Computed values

Formula	Case	Method	Remark	E(parent bulk) − E(monoclinic P21/c bulk) [meV per cation]
a free-standing (011) film of 3 cation layers cut from antipolar orthorhombic (Pbca) ZrO2	indexed on a 10.1 × 5.3 × 5.1 Å cell, bare	PBEsol on r2SCAN+rVV10 geometries	not checked against measurements	41.0
a free-standing (101) film of 8 cation layers cut from tetragonal (P42/nmc) HfO2	indexed on a 3.6 × 3.6 × 5.2 Å cell, with 4 × (O replaced by 2 F) on each face per 45 Å² cell	PBEsol on r2SCAN+rVV10 geometries	not checked against measurements	134.8
Pca2_1 Hf0.5Zr0.5O2 (011) slab in vacuum (4 cation layers)	clean slab, c as the polar axis, Hf layers alternating with Zr layers	LDA on r2SCAN+rVV10 geometries	not checked against measurements	43.3